When substitutional phosphorus on an titanium site in a-Ti38B25N37 (averaged over the different sites) is calculated with RPBE on r2SCAN geometries (remark: not checked against measurements; a learned potential made the glass; some hops don't start from their lowest state; sites were chosen for an easy hop of the host's atom), the migration barrier into a neighboring Ti vacancy is 1.14 eV. When Sb on Ti's site in amorphous Ti35Al15N50 (mean over sites) is calculated with r2SCAN (remark: not checked against measurements; a learned potential made the glass; some hops don't start from their lowest state; only 2 sites gave a value; sites were chosen for an easy hop of the host's atom), the migration barrier into a neighboring Ti vacancy is 0.20 eV. When substitutional platinum on an titanium site in a-TiSi (averaged over the different sites) is calculated with PBEsol on r2SCAN geometries (remark: not checked against measurements; a learned potential made the glass; sites were chosen for an easy hop of the host's atom), the migration barrier into a neighboring Ti vacancy is 0.68 eV. We ran RPBE on r2SCAN geometries on Na on Ti's site in amorphous TiB2 (mean over sites) (remark: not checked against measurements; a learned potential made the glass; some hops end in hardly any well; sites were chosen for an easy hop of the host's atom) and found that its migration barrier into a neighboring Ti vacancy is 0.61 eV and its activation energy offset from titanium self-diffusion by vacancy hopping (migration energy difference minus vacancy binding energy) is -1.28 eV. When substitutional rhenium on an titanium site in a-TiSi (averaged over the different sites) is calculated with PBEsol on r2SCAN geometries (remark: not checked against measurements; a learned potential made the glass; sites were chosen for an easy hop of the host's atom), the migration barrier into a neighboring Ti vacancy is 1.31 eV.